Ca2CoTe4O10Cl2 (space group P-1)
functional: r2SCAN+U
magnetic moment: 0.00 μB per atom